DFT results

With HSEsol, we obtain for rutile HfO2 (P42/mnm) (-1% biaxial strain in the (001) plane) a calculated VBM–CBM gap of 5.56 eV. Experiment gives unstrained HfO2 (monoclinic, P21/c) a band gap of 5.8 eV.